First-principles data

| formula | space group | case | functional | remark | result |
|---|---|---|---|---|---|
| monoclinic ZrO2 | P21/c | N on O's site next to interstitial H, charge -1, spin 1/2, on the O site with 3 Zr at a mean 2.09 Å, about C1 symmetry, nucleus: Zr with 6 O at 2.13 to 2.28 Å, 1 N at 2.17 Å and 1 H at 2.41 Å, with the most spin | PBEsol on HSE06 geometries | hardly checked against measurements for such a metal; this charge is never the stable one; much of the isotropic part may be the PAW potential's error; the isotropic part is numerically unsure by about 3 MHz; the orbital term is left out, and may be large; the isotropic part lacks core polarization | isotropic hyperfine parameter a for zirconium-91 29.8 MHz |
| atomic C adsorbed on Al/Sc-terminated Al3Sc(111) precovered with 14.6 N per nm² | - | 1.16 nm² cell | rev-vdW-DF2 | the surface itself rearranges; the layer rearranges into a higher form than its reference, and a lower one may exist; the layer has a lower arrangement that the search missed; may include a further rebuilding of the surface | net Bader charge of the adsorbate -2.60 e; ΔΦ (after minus before adsorption) -0.02 eV; harmonic ν_max of the adsorbate 622 cm⁻¹ |
| amorphous InGaZnO₄ (a-InGaZnO₄) | - | Zn atom (bonded to 4 O at 1.87 to 2.13 Å), non-defective cell, melt-quench realization 8 | LAK on r²SCAN geometries | such values missed their lab check; a learned potential made the glass | ⁶⁷Zn quadrupole coupling constant (C_Q) 29.4 MHz |
| a 6-atom Ag cluster on α-cristobalite SiO2(101) with 4.9 F per nm² | - | lowest heaped or upright form | r²SCAN+rVV10 | - | shortest Ag-Ag distance in the cluster 2.65 angstrom; nearest-neighbour distance to surface O 2.80 angstrom; total Bader charge of the cluster 0.16 e; ms of the cluster (Hirshfeld, net) 0.0 μB; binding energy of the cluster to the surface, relative to the free cluster in the same frozen geometry (positive if bound) 0.80 eV |
| monoclinic HfO2 | P21/c | Ca on Hf's site next to interstitial H, charge -1, C1 symmetry, local vibrational mode: the 3rd highest of 3, a bend or wag of H across its bond to O | RPBE at r²SCAN's lattice | may lie within the host's longitudinal optical band | vibrational frequency in the harmonic approximation 863 cm⁻¹ |
| an extra Ba atom in organosilicate glass (SiCOH) with two methyl groups to three Si | - | charge 0, mean over cells' lowest sites | r²SCAN | not checked against measurements; the glass is a bond-switching model | E_sol vs. bulk Ba -0.07 eV; solution energy relative to an isolated Ba atom -2.08 eV |
| gas-phase dissociative ionization e⁻ + InCl2(StBu) → InCl(StBu) + Cl⁺ + 2 e⁻ | - | - | r²SCAN-D4//ωB97X-D3(BJ) | not checked against measurements | thermochemical threshold at 0 K 16.78 eV |
| clean Si0.5Ge0.5(001)-2×1, strained to the lattice of Si (−2.0%) | - | reaction SiH3CH3(g) → SiH2CH3* + H* (dissociative adsorption; SiH2CH3 goes to the Si atom and H to the Ge atom) at the two atoms of one dimer (bare Si and bare Ge), 2.36 nm² cell | transition-state theory on HSE06-D3(BJ)//r²SCAN+rVV10 | r2SCAN+rVV10 missed its lab check on barriers; one random arrangement of the alloy | log10 r (r in s⁻¹ per free site), from the gas phase at 1 Torr and 400 °C 1.9; log10 r (r in s⁻¹ per free site), from the gas phase at 1 Torr and 600 °C 2.0; log10 r (r in s⁻¹ per free site), from the gas phase at 1 Torr and 800 °C 2.1; log10 r (r in s⁻¹ per free site), from the gas phase at 1 Torr and 1000 °C 2.1; log₁₀ of the first-order rate constant for reaction from the adsorbed state, in s⁻¹, at 400 °C 8.0; log₁₀ of the first-order rate constant for reaction from the adsorbed state, in s⁻¹, at 600 °C 8.9 |
| gas-phase reaction CH3C(CH2)OH → CH2C(CH2)OH + H | - | - | r²SCAN+rVV10//PBE0-D3(BJ) | not checked against measurements | reaction enthalpy ΔrH at T = 298 K 353.1 kJ mol⁻¹ |
| pair of neutral O and Xe atoms in vacuum | - | lowest-energy electronic solution found, vs. two non-interacting atoms | scalar-relativistic LDA | not checked against measurements | V(r = 1.1 Å) 40.99 eV; V(r = 1.2 Å) 23.23 eV; V(r = 1.3 Å) 12.53 eV; V(r = 1.4 Å) 6.195 eV; V(r = 1.5 Å) 2.541 eV; V(r = 1.6 Å) 0.521 eV |
| clean W(110) compared with amorphous SiO₂ with an OH density of 4.1 nm⁻² | - | initial uptake of methoxo(methyl)bis(methylcyclopentadienyl)hafnium with no inhibitor, P_prec = 10 Pa | transition-state theory on r²SCAN+rVV10 (no better than guessing on published processes) | this method missed its lab check on sticking probabilities; first steps on ideal surfaces, not a film's selectivity; one patch of a glass that a learned potential made; the reference surface relaxed to a lower form; the slab has a lower form; this approach missed its lab check on selectivity; uptake on W(110) may be too high | log10 of the uptake rate ratio of W(110) to SiO₂ at 150 °C 0.1; log10 of the uptake rate ratio of W(110) to SiO₂ at 250 °C 0.8; log10 of the uptake rate ratio of W(110) to SiO₂ at 350 °C 1.8 |
| H₂SO₄-induced splitting of the Si–N bond in a water-solvated silicon nitride cluster (Si(OH)₃-NH₂) | - | explicit solvation by 3 extra waters, 1 molar etchant in preassociated form, associative channel | PBE0-D3(BJ)/SMD//B3LYP-D4 | this method missed its lab check; ωB97M-V's Si-N barriers are far below those from measured etch rates | Gibbs free energy barrier at 25 °C (largest rise from the reactants or any preceding minimum) 29.8 kJ mol⁻¹; decadic logarithm of the Eyring–Polanyi rate per bond in s⁻¹ at 25 °C with the pre-formed etchant complex at 1 mol dm⁻³ 7.6 |
| one Ag atom on free-standing monolayer 1H-MoS2 with two S vacancies, one in each face and as close as they can be, at 2% biaxial tension | - | at the transition state for passing through | r²SCAN+rVV10 | - | normal distance to the central plane of the 2D layer 0.00 angstrom; QTAIM charge of Ag -0.28 e; Hirshfeld atomic spin moment, Ag 0.09 μB; net magnetic moment (spin) 1 μB; distance of closest approach between Ag and Mo atoms 2.54 angstrom; sheet distortion energy (E_dist) 3.46 eV |
| Si(100)-(2×1), with one H on each dimer atom | - | F atom (bonded to Si of the surface) of reacted hexafluorobutadiene (split into C4F5 (on Si) and F (on Si)), coverage 0.85 per nm² | r²SCAN ΔSCF on r²SCAN+rVV10 geometries | its lab check passed, but had no case like this; other products may be lower | fluorine 1s ionisation energy referred to the adsorbate-free surface's vacuum level after calibration against a single measured line 690.50 eV |
| Ni/1T-PtSe₂ monolayer with one upper-face Se monovacancy (one Ni atom, no substrate) | - | adsorbed state for incidence from below | r²SCAN+rVV10 | - | QTAIM charge of Ni 0.38 e; Hirshfeld atomic spin moment, Ni 0.29 μB; net magnetic moment (spin) 0 μB; distance of closest approach between Ni and Pt atoms 2.31 angstrom; distance of closest approach between Ni and Se atoms 2.49 angstrom |
| near-interface Mg_In in an a-HfO₂/a-In₂O₃ stack | - | 3.0 Å deep in a-In₂O₃, measured from interface 1 | TASK | one site in one model; a metastable level in HSE06; the glass itself may hold the carrier; includes a wider rearrangement of the stack; the same calculation in HSE06 missed its lab check | (+1/0) charge transition level above the VBM of amorphous In₂O₃ 1.10 eV |
| gas-phase dissociation Zr(CH2Ph)Cl3⁻ (rearranged) → Zr(CH2Ph)Cl2 + Cl⁻ | - | - | ωB97M-V//ωB97X-D3(BJ) | not checked against measurements | ΔE_diss(0 K) 2.53 eV |
| 2H-moly disulfide | - | oxygen dopant on a sulfur site (O_S), 2H polytype, at the measured lattice, charge 0, atom: Mo with 1 O at 2.07 Å and 5 S at 2.39 to 2.41 Å, 2.1 Å from the defect | PBEsol ΔSCF on r²SCAN geometries | such values missed their lab check, which had only other elements | Mo 3d binding energy shift with respect to the pristine bulk 0.23 eV |
| hexagonal Re (rhenium) | P6₃/mmc, hexagonal | neutral vacancy (V_Re) | RPBE on rescaled r²SCAN geometries | not checked against measurements | formation enthalpy 3.10 eV |
| perovskite BaTiO₃:Sn (3 Sn_Ti per 8 f.u.) | - | SG Cm, 1 SQS cell, unstressed | r²SCAN+rVV10 | not checked against measurements | mean bond distance around Ba 2.863 angstrom; minimum first-shell bond length R_min of Ba 2.787 angstrom; effective CN of Ba atoms 11.9; max. Ba displacement from ideal site 0.09 angstrom; mean bond distance around Sn 2.058 angstrom; minimum first-shell bond length R_min of Sn 2.024 angstrom |
| wurtzite-type CoO(0001) surface with a bridging OH coverage of 5.7 nm⁻² (model of the native oxide of Co) | - | reaction MoCl5 → MoCl4* + Cl*, 1.40 nm² supercell | r²SCAN+rVV10 | this method missed its lab check on barriers; a higher saddle may lie on the way; a lower path may exist; includes a rearrangement of the surface; other bonds change too | activation barrier from the adsorbed state 0.40 eV |
| Hf₀.₅Zr₀.₅O₂ (polar orthorhombic, No. 29) doped with Al and Ta on 6.25% and 6.25% of the cation sites respectively | - | no applied stress, one quasirandom Hf₁₄Zr₁₄Al₂Ta₂O₆₄ supercell, single-domain homogeneous reversal by way of the T phase (P4_2/nmc) | r²SCAN+rVV10 | not checked against measurements; the tetragonal structure is distorted | ferroelectric switching energy barrier 42.2 meV per formula unit; energy of the switched state referenced to the as-built state, dopants staying on the same sites 3.8 meV per formula unit; Ps = ΔP/2 along the c axis 48.6 μC/cm2 |
| cubic Ir (iridium) | Fm3̄m, cubic | pair of Ti atoms, each substituting for Ir,, 108-site cell, d_pair = 3.81 Å, site-to-site distance 3.85 Å, 4 host neighbors in common | r²SCAN | this method missed its lab check on indium's pairs in Cu and Ag; the interaction reaches far, so further shells and periodic images may matter | E_bind (> 0 attractive, < 0 repulsive) -0.069 eV |
| bare Cu(111) | - | C atom (in C4H13AlN; bonded to 3 H and N; one of 2 alike) of reacted AlH3(NEtMe2) (split into C4H13AlN (on Cu) and H (on Cu)), coverage 1.14 per nm² | r²SCAN on r²SCAN+rVV10 geometries | other products may be lower | Bader charge on C in the ground state 0.30 e; spread of initial-state C 1s binding-energy shifts over like sites (maximum minus minimum) 0.15 eV |
| isolated Mo adatom on a pseudomorphic W monolayer on Ru(0001) | - | - | RPBE | not checked against measurements; the added element's arrangement is assumed | minimum activation energy for surface diffusion by hopping 0.256 eV |
| hexagonal NbSi₂ (niobium disilicide) | P6₄22, hexagonal | (101̄0) facet, outer planes as cut: Si/Nb2/Si/Si2 at depths of 0.0/0.8/1.5/2.2 Å | r²SCAN+rVV10//rev-vdW-DF2 | not checked against measurements | γ_surf (at mid-range chemical potentials) 2.88 J m-2 |
| wurtzite AlN doped with 16.7% Sc on the cation sites | - | (0001) thin film, in-plane biaxial strain 0%, one Al₄₀Sc₈N₄₈ quasirandom supercell, homogeneous ferroelectric switching along the path through the planar h-BN-like configuration | r²SCAN+rVV10 | - | transition-state cell volume normalised by the number of cation sites 19.46 Å^3; (c/a)_TS 1.397; calculated band-gap energy (at the transition state) 2.38 eV |
| reaction Al(N(CH3)2)(CH3)* → Al(N(CH3)2)* + CH3* on Mo(321) | - | - | harmonic transition-state theory on optB88-vdW//rev-vdW-DF2 | the same calculation in rev-vdW-DF2 missed its lab check on barriers | log10 of the rate constant of the forward reaction in s⁻¹ at 200 °C 10.4; log10 of the rate constant of the forward reaction in s⁻¹ at 300 °C 10.7; log10 of the rate constant of the forward reaction in s⁻¹ at 400 °C 10.9; log10 of the reverse reaction rate per site in s⁻¹ at unit coverages and 300 °C 5.5 |
| the reaction Al(N(CH3)2)I2* → AlI2* + N(CH3)2* on Al-terminated Al3Ti(110) | - | - | rev-vdW-DF2 | this method missed its lab check | forward activation barrier from the adsorbed reactant 0.84 eV; transition-state energy referenced to the vapour-phase reactant -1.87 eV |
| amorphous WO3 with 4.1 OH per nm² (a model of tungsten's native oxide) versus methylated amorphous SiO2 (a model of SiOCH), with 2.8 Si-CH3 and 1.4 OH per nm² | - | initial uptake of bis(ethylcyclopentadienyl)ruthenium after the inhibitor butylphosphonic acid (100 Pa; a layer with a one-molecule gap in each cell wherever it stays, which leaves SiOCH with none), precursor at 10 Pa | transition-state theory on optB88-vdW//r²SCAN+rVV10 (no better than guessing on published processes) | r2SCAN+rVV10 missed its lab check on sticking probabilities; first steps on ideal surfaces, not a film's selectivity; one patch of a glass that a learned potential made; the slab may have a lower form; this approach missed its lab check on selectivity; uptake on SiOCH may be too high; uptake on oxidised W is rough | decimal log of the ratio of uptake rates on oxidized W and on SiOCH at 350 °C 10.6 |
| reconstructed clean β-Ga₂O₃(010) surface after adsorption of 7.3 HCl molecules per nm² | - | 1.37 nm² surface cell | r²SCAN+rVV10 | a rebuilt layer, which a real surface needn't reach; from a provisional projection | mean ICOHP of the intact O–Ga back bonds before modification, for surface O bonded to 1 H of the added atoms -5.62 eV; ICOHP_avg,after of retained O–Ga back bonds for surface O coordinated by 1 added H -5.31 eV |
| cubic RuAl (ruthenium monoaluminide) | Pm3̄m, cubic | stretched along [110], otherwise unconstrained | r²SCAN | run without spin, though a magnetic state lies lower at the highest stress; past the first instability in r2SCAN | lateral strain in the [001] direction at 32.5% elongation -4.2 % |